DFT results

With r2SCAN+rVV10, we obtain for C10H6N2O2 (P-1) a shear modulus of 6.0 GPa, a Young's modulus of 15.7 GPa, a Poisson ratio of 0.31, a density of 1.49 g/cm³, a hydrostatic bulk modulus of 12.4 GPa and a universal anisotropy index of 2.5.
With r2SCAN+rVV10, we obtain for As$_{2}$CLa$_{6}$ (P2$_{1}$/c) a formation energy of -0.86 eV/atom.
With DFT-r2SCAN, we obtain for Mg2MnPt3 (Cmmm) a states at the Fermi level of 0.22 per eV per atom.
Calculations on Ca$_{3}$Cu$_{2}$Mg (C2/m) with DFT-r2SCAN yield a colour CIELAB (L*) of 87, a colour CIELAB (a*) of -3, a colour CIELAB (b*) of 7 and a colour CIELAB (C*) of 7.
With DFT-r2SCAN, we obtain for Ge$_{2}$K$_{3}$Mg$_{2}$Rb (Pm) a hole mass (at 6° from [10−1]) of 0.85 m_e, a hole mass (along b) of 1.3 m_e and a hole mass (at 7° from [101]) of 4.8 m_e.
With DFT-r2SCAN, we obtain for AgMgNi$_{4}$ (F$\bar{4}$3m) an interband ε2 (3 eV) of 11 and an interband ε2 (5 eV) of 4.4.
With DFT-r2SCAN, we obtain for Cs$_{3}$F$_{7}$Hf (Cm) an electrons per atom (filled shells, Cs 5p) of 5.9, a band centre from the valence band top (filled shells, Cs 5p) of -5.35 eV, an electrons per atom (filled shells, Hf 5d) of 1.4, a band centre from the valence band top (filled shells, Hf 5d) of -2.85 eV, an electrons per atom (filled shells, F 2p) of 5.7 and a band centre from the valence band top (filled shells, F 2p) of -1.79 eV.
With GW (G0W0 from HSE06), we obtain for AgHg$_{2}$InS$_{4}$ (Cm) a quasiparticle weight at valence top of 0.75 and a quasiparticle weight at conduction bottom of 0.79.
With DFT-r2SCAN, we obtain for Nb5Se2S2 (C2/m) an elastic constant (C44) of 80.0 GPa, an elastic constant (C55) of 39.4 GPa, an elastic constant (C66) of 81.0 GPa, an elastic constant (C15) of -13.0 GPa, an elastic constant (C25) of -1.9 GPa and an elastic constant (C35) of 31.1 GPa.
With r2SCAN+rVV10 shifted to the HSE06 gap, we obtain for KLi$_{2}$Np$_{3}$S$_{8}$ (R3m) a refractive index at 589 nm (across c) of 2.69 and a refractive index at 589 nm (along c) of 2.41.
With r2SCAN+U, we obtain for AgF$_{6}$Pu (P$\bar{3}$1c) a mean Bader charge (Ag) of 0.98 e, a mean Bader charge (Pu) of 2.93 e and a mean Bader charge (F) of -0.65 e.
Calculations on Al$_{3}$NbZn$_{3}$ (R$\bar{3}$m) with DFT-r2SCAN yield a plasma frequency of 5.33 eV, a rms Fermi velocity of 9.19 ×10⁵ m/s, a resistivity times mean free path of 16.3 ×10⁻¹⁶ Ω m², a lowest plasma frequency of 4.58 eV, a highest plasma frequency of 5.67 eV and a resistivity times mean free path along best axis of 14.6 ×10⁻¹⁶ Ω m².
With DFT-r2SCAN, we obtain for GeLa$_{6}$Mg$_{23}$ (Fm$\bar{3}$m) an absorption of a small sphere in water (400 to 700 nm) of 18 μm²/μm³ and an absorption of a small sphere in water (700 to 1350 nm) of 4.1 μm²/μm³.
Calculations on BiO$_{6}$UV (P$\bar{3}$1c) with r2SCAN+U yield a sizes of spin moments (with spin-orbit coupling, V) of 1.45 μB.
With r2SCAN + spin-orbit coupling, we obtain for I$_{3}$SrTl (Cmcm) a valence spin splitting of 0.00 meV, a valence spin splitting coefficient α of 0.00 eV Å, a conduction spin splitting of 0.00 meV and a conduction spin splitting coefficient α of 0.00 eV Å.
Calculations on O$_{7}$Sc$_{2}$Ti$_{2}$ (C2/m) with DFT-r2SCAN yield an elastic constant (C46) of 11.2 GPa.